Within LAK with a full core hole on r2SCAN geometries, an O atom (neighbours Zn at 1.90 Å (which has 3 O), Ga at 1.96 Å (5 O), In at 2.23 Å (5 O), In at 2.49 Å (5 O); 3.26 Å from the defect) at an O vacancy (charge +2; the missing O was bonded to 1 Ga and 2 Zn; nearest metals Zn at 2.1 Å, Zn at 3.1 Å, Zn at 3.3 Å, Zn at 3.4 Å and In at 3.4 Å) in amorphous InGaZnO4 of low density (5.24 g/cm³) (1 eV broadening, energy scale calibrated to ZnO's measured peak) (remark: such values missed their lab check; a learned potential made the glass; includes a lasting rearrangement of the glass) is found to have a photon energy at which the O K-edge absorption cross section first reaches 0.25 Mb of 531.22 eV, a center of mass of the O K-edge XAS spectrum between 528 and 548 eV of 538.46 eV, a photon energy of the 1st of 2 absorption maxima at the oxygen K edge of 534.1 eV and an energy of the 2nd of 2 peaks in the O K-edge XANES of 538.8 eV.